Simulation summary

With optB88-vdW on rev-vdW-DF2 geometries, we obtain for an ordered monolayer of the phosphonic acid C7H9O3P (R-PO(OH)2 → RPO3H* + H*, R = benzyl, H* on a surface anion) on bare (001) surface of the monoclinic polymorph of WO3 (remark: this kind of calculation missed its lab check; at one density or more, protons moved, so the layer isn't quite the equation's product) a packing density with the lowest energy per molecule (out of 1.84 and 3.69) of 3.69 molecules/nm².
With ωB97M-V/C-PCM//B3LYP-D4, we obtain for the rupture of the Si–N bond of Si(NHSiH3)2(NH2)-NHSiH3 (a molecular model of silicon nitride) by the OH⁻ anion together with the N(CH3)4⁺ cation in water (associative route in 1 M pre-associated etchant with 3 extra explicit solvent waters) (remark: this method missed its lab check; the change with temperature is unreliable; ωB97M-V's Si-N barriers are far below those from measured etch rates) a log10 of the Eyring rate per bond in s⁻¹ (80 °C, 1 mol/L of preassociated etchant) of 3.3.
Calculations on CHCOH adsorbed on Ir(100) with rev-vdW-DF2 yield a shortest bond from adsorbate C to surface Ir of 2.10 Å, a C-H bond length within the adsorbate of 1.10 Å, a C-C bond length within the adsorbate of 1.45 Å, a C-O bond length within the adsorbate of 1.35 Å and a O-H bond length within the adsorbate of 0.98 Å.
Calculations on one sulfur atom introduced into the amorphous TaN structure (energetically most favourable site in one cell, with tantalum neighbours 2.37, 2.43, 2.46 and 2.67 Å away, ZPVE omitted) with r2SCAN meta-GGA (remark: not checked against measurements; the glass itself settled at a site, which makes this unsure; a most stable site has a host atom moved to another place, and a lower one may have been missed; a learned potential made the glass) yield a solution energy at the most stable site (per atom, from triplet S2 gas) of -2.00 eV.
Calculations on an O vacancy plus 2 H close to the interface between SiO2 and 4H-polytype SiC(11-20) (z = 0.6 Å into amorphous SiO2, with z = 0 at interface 1) with HSE06 hybrid DFT (remark: one site in one model; one charge is only metastable; this method missed its lab check) yield a transition level above valence band of 4H-SiC (-1/-2) of 3.38 eV.
With rev-vdW-DF2//r2SCAN+rVV10, we obtain for a single N atom on β-phase Si3N4(10-10) with surface densities of 4.5 nm⁻² NH2 and 4.5 nm⁻² NH (coverage 0.76 per nm², reacted: N2H2 (with NH2 from the surface, on Si)) (remark: not checked against measurements; other products may be lower) a reactive adsorption energy from the gas (negative if exothermic) of -2.87 eV.
Calculations on S diffusion in Cu (bulk) with rev-vdW-DF2 (remark: the same calculation in r2SCAN missed its lab check) yield an energy of the substitutional S above the most stable state of S there of 0.00 eV and an energy of the pair of substitutional S and a vacancy on Cu sites above the most stable state of S there of 0.75 eV.
With RPBE//r2SCAN+rVV10, we obtain for the ligand transfer F* + AlCl(CH3)2 → Cl* + AlF(CH3)2, which hands Cl to a top Al atom (originally bonded to 3 O and 3 F; already with 2 Cl in place of as many F) on fluorinated α-Al2O3 (0001) surface with an F coverage of 15.3 nm⁻² (1.37 nm² surface cell) (remark: r2SCAN+rVV10 missed its lab check on barriers; a lower path may exist; a surface atom is also pulled from its site) a reverse barrier (from the adsorbed products) of 2.55 eV.
With rev-vdW-DF2, we obtain for the band of the antisymmetric In-O stretch of OH bonded to In (one mode per cell) at the reacting site before the step In-O-H* + HfCl4 → In-O-HfCl3* + HCl (earlier: InMe3 binds at O-H and loses Me as CH4, then H2O replaces the grafted group's Me with OH, releasing CH4 (twice)) on α-cristobalite SiO2(101) with 4.9 single silanols per nm² (1.6 nm² cell) (remark: such values missed their lab check in r2SCAN+rVV10) a harmonic wavenumber of 552 cm-1.
Calculations on SrZrO3 (perovskite, 8 f.u. cell, 4 Sn in place of Zr) (one SQS supercell relaxed to zero stress, P-1 symmetry) with r2SCAN+rVV10 (remark: not checked against measurements) yield a share of O in the valence band edge of 0.95, a share of O in the conduction band edge of 0.43, a share of Sn in the conduction band edge of 0.37, a share of Zr in the conduction band edge of 0.14 and a share of Sr in the conduction band edge of 0.06.
With HSE06 hybrid DFT, we obtain for O vacancy with added H near the amorphous Al2O3/amorphous SiO2 interface (z = 1.7 Å into amorphous SiO2, with z = 0 at interface 1) (remark: one site in one model; not checked against measurements) a binding energy (positive if bound) relative to interstitial H 4.3 Å into the amorphous SiO2 (Fermi level at mid-gap of amorphous Al2O3) of 1.60 eV and a binding energy (positive if bound) relative to interstitial H 4.3 Å into the amorphous SiO2 (Fermi level at the CBM of amorphous Al2O3) of -0.04 eV.
Calculations on the aqueous cleavage of the Y-O bond of Y(OH)F(H2O)-OY(OH)2(H2O) (a cluster model of Y2O3) by HF2⁻ (3 further explicit waters, etchant at 1 mol/L, a path on which the metal first binds the new group) with ωB97M-V/C-PCM//B3LYP-D4 (remark: this method missed its lab check; the metal has fewer neighbors than in many solids, so may react far more easily than its film; the metal may hold too few waters; ωB97M-V's barriers on metals are below measured ones; forms with a further bridge, which can be much lower, were left out) yield a Gibbs energy barrier at 25 °C (largest rise from the reactants or any minimum reached first) of 46.6 kJ/mol and a log10 of the Eyring rate per bond in s⁻¹ (25 °C, 1 mol/L of etchant) of 4.6.
With optB86b-vdW on r2SCAN geometries, we obtain for vacancy-mediated Zr diffusion in AlOs (space group Pm-3m) (substituting for Al, as a complex with a vacant Al site) (remark: not checked against measurements; in the lowest pair an atom of Os has filled the Al vacancy and left its own site empty) a solute-vacancy binding energy (positive if they attract) of 0.23 eV.
Calculations on the recoil ejection of AlCl from the surface of initially bare Al(110), then modified (added Cl: 13.3 per nm²) (kick along the outward normal to the group fragment of 1 Al and 1 Cl as a whole with ligands that it shared with its neighbours, which has 6 Al-Al and 1 Cl-Al bonds to the surface and whose Al lies 5.69 Å below the highest atom, 0.90 nm² cell at 0 K, one trajectory after a recoil of 6.039 eV, the departing fragment being the kicked atoms with any ligands that hung on them, less any that have broken away) with r2SCAN molecular dynamics (remark: may be off, as the trajectory didn't conserve energy well) yield a kinetic energy of the departing fragment along the normal (at 643.1 fs) of 0.09 eV, a kinetic energy of the departing fragment along the normal (at 767.77 fs) of 0.14 eV, a kinetic energy of the departing fragment along the normal (at 892.43 fs) of 0.00 eV, a kinetic energy of the departing fragment along the normal (at 1013.2 fs) of 0.06 eV, a kinetic energy of the departing fragment along the normal (at 1017.1 fs) of 0.09 eV and a kinetic energy of the departing fragment along the normal (at 1032.68 fs) of 0.22 eV.
Calculations on the surface reaction SiH_ads → H_ads + Si_ads on the mixed Co–Si termination of CoSi2(110) with r2SCAN+rVV10//rev-vdW-DF2 (remark: not checked against measurements) yield a reaction energy (each species adsorbed separately) of 0.41 eV.
Calculations on the gas-phase dissociation SbH(iPr)2 → SbH(iPr) + iPr with CCSD(T)//ωB97X-D3(BJ) (remark: not checked against measurements) yield a bond dissociation energy at 0 K of 2.21 eV.
Calculations on dissolved Mg in Ta2N (space group P-31m) (rich limits set by the pure elements or spontaneous vacancies, ignoring other compounds) with PBEsol on r2SCAN geometries (remark: the same calculation in r2SCAN missed its lab check) yield an equilibrium activation energy of diffusion by Ta vacancies, from its most stable site (Ta-rich) of 6.58 eV and an equilibrium activation energy of diffusion by Ta vacancies, from its most stable site (N-rich) of 5.00 eV.
With G0W0@ωB97X-D3(BJ)//ωB97X-D3(BJ), we obtain for gaseous Zr(OEt)2 (name: diethoxozirconium) (remark: not checked against measurements; a ground state's spin is unsure; spin-contaminated) a binding energy of occupied level 1 (counted from the highest, with levels of like energy grouped) of 5.9 eV, a binding energy of occupied level 2 (counted from the highest, with levels of like energy grouped) of 10.7 eV, a binding energy of occupied level 3 (counted from the highest, with levels of like energy grouped) of 11.0 eV, a binding energy of occupied level 4 (counted from the highest, with levels of like energy grouped) of 13.4 eV, a binding energy of occupied level 5 (counted from the highest, with levels of like energy grouped) of 13.9 eV and a binding energy of occupied level 6 (counted from the highest, with levels of like energy grouped) of 14.5 eV.
With binary-encounter-Bethe (BEB) theory on G0W0 levels//ωB97X-D3(BJ), we obtain for gaseous WOF4 (name: tetrafluorooxotungsten) (remark: not checked against measurements) a peak total electron-impact ionization cross section of 9.81 Å² and an electron energy at the peak of the ionization cross section of 114 eV.
With DD-PBE0 on HSE06 geometries, we obtain for a Zr substitutional on Al next to a H interstitial in AlN (charge -1, spin 1/2, about Cs symmetry, nucleus: Al with 4 N at 1.85 to 1.91 Å, 3.06 Å from the atom with the most spin) (remark: the isotropic part lacks core polarization) an isotropic ²⁷Al hyperfine coupling a of 27.3 MHz and an axial ²⁷Al hyperfine coupling b (A∥ = a + 2b) of 0.49 MHz.
Calculations on a freestanding HfO2 membrane with (112) faces and 8 cation layers, derived from the tetragonal P42/nmc polymorph (HCl adsorbed on both surfaces at 3 per 36 Å² each, indexed to lattice parameters 3.6, 3.6 and 5.2 Å) with r2SCAN+rVV10 (remark: not checked against measurements; it may have no barrier to the lower form; sensitive to the arrangement of H; only metastable) yield a mean bond length of OH bound to 3 cations (at the face with the higher vacuum level) of 2.26 Å, a mean Bader charge of OH bound to 3 cations (at the face with the higher vacuum level) of -0.69 e, a mean bond length of H2O bound to 1 cation (at the face with the higher vacuum level) of 2.15 Å and a mean Bader charge of H2O bound to 1 cation (at the face with the higher vacuum level) of 0.01 e.
Calculations on an O atom (neighbours In at 2.07 Å (which has 5 O), In at 2.10 Å (5 O), In at 2.13 Å (5 O); 2.63 Å from the defect) at an O vacancy (charge 0; the missing O was bonded to 3 In and 1 Zn; nearest metals In at 1.6 Å, In at 2.1 Å, In at 2.4 Å, Zn at 2.7 Å and In at 3.7 Å) in amorphous In-Zn-O with In:Zn = 2:1 with LAK ΔSCF on r2SCAN geometries (remark: not checked against measurements; a learned potential made the glass; it may ionize in a larger cell) yield a core-level O 1s binding-energy shift (relative to its element's mean in the defect-free film) of -0.20 eV.
Calculations on Pd on Zr's site in monoclinic ZrO2 (space group P21/c) (charge -3, spin 1/2, about C1 symmetry, nucleus: Zr with 7 O at 1.96 to 2.31 Å, 3.69 Å from the atom with the most spin) with DD-PBE0 on HSE06 geometries (remark: not checked against measurements) yield a quadrupole coupling eQVzz/h of ⁹¹Zr of 25.0 MHz.
Calculations on a freestanding Hf0.5Zr0.5O2 membrane with (001) faces and 6 cation layers, derived from the monoclinic P21/c polymorph (Hf and Zr in alternate planes, 2×1 cell, bare, doped with 1 La for Hf and 1 F for O per 53 Å² cell, dopants in the outermost cation layer at the face with the lower vacuum level before doping) with r2SCAN+rVV10 (remark: not checked against measurements) yield a mean change on doping in the bond vectors of cation layer 1 (counted from the face with the higher vacuum level before doping) of 0.00 Å, a mean change on doping in the bond vectors of cation layer 2 (counted from the face with the higher vacuum level before doping) of 0.00 Å, a mean change on doping in the bond vectors of cation layer 3 (counted from the face with the higher vacuum level before doping) of 0.01 Å, a mean change on doping in the bond vectors of cation layer 4 (counted from the face with the higher vacuum level before doping) of 0.02 Å, a mean change on doping in the bond vectors of cation layer 5 (counted from the face with the higher vacuum level before doping) of 0.09 Å and a mean change on doping in the bond vectors of cation layer 6 (counted from the face with the higher vacuum level before doping) of 0.31 Å.